- TaN in P6̄m2, cleavage along a (101̄0) plane doped with Si at Ta sites, WC-type structure, 2.95 Si per nm² or 1 per 4 primitive cells of the plane, neutral cell, cut between atomic planes 1.70 Å apart, with N outermost on one side and Ta on the other: r²SCAN (remark: not checked against measurements; r2SCAN probably overstates the clean faces' magnetism; the clean faces are a reconstruction, which may need heat to form) E_seg per Si atom (bulk → relaxed cleavage surface, negative values weaken cohesion) -0.99 eV, relative change in relaxed work of separation with respect to the pure crystal -11.3 %, energy per unit cross-sectional area to cleave into two relaxed surfaces 3.70 J/m2